First-principles data

- W (Im-3m), large single-layer 2D island on the (211) terrace, unreconstructed, 2D Wulff shape at 0 K from steps along [-111], [01-1] and [0-11], where the [01-1] and [0-11] steps are those of surfaces tilted towards (111) and (100): r2SCAN+rVV10 on rescaled PBEsol geometries (remark: this method missed its lab check; not converged with the slab's thickness or the k-mesh; run without spin, though a magnetic state lies lower) ratio of maximum to minimum island width 1.96, island perimeter fraction of [-111]-oriented steps 63 %, fraction of the island perimeter made up of steps along [01-1] (those of vicinal surfaces tilted toward (111)) 19 %, fraction of the island perimeter made up of steps along [0-11] (those of vicinal surfaces tilted toward (100)) 19 %
- Ni (Fm-3m), large single-layer 2D island on the (111) terrace, unreconstructed, Wulff construction at 0 K from the close-packed A (square microfacet) and B (triangular microfacet) steps and the open step along [11-2]: PBEsol (remark: the same calculation in r2SCAN+rVV10 missed its lab check) ratio of maximum to minimum island width 1.15, A-step share of the island perimeter 44 %, proportion of the island's edge length made up of B-type steps 54 %, total length of open steps running along [11-2], normalised to the island perimeter 2 %